Ba2Mg17 (R-3m): calculated and measured properties

Melting point: expt.: 707 °C, or 980 K | calculated: PET-MAD corrected by r2SCAN, by thermodynamic integration 1021 K; PET-MAD, by thermodynamic integration, by a universal potential 1030 K